Simulation summary

- Si₂H₆ on Si-terminated CoSi₂(111) with a preadsorbed PF₃ density of 1.8 × 10¹⁴ cm⁻², 1.12 nm² surface supercell: rev-vdW-DF2 longest Si–H bond in the adsorbed species 1.50 Å, Si–Si bond length in the adsorbate 2.35 Å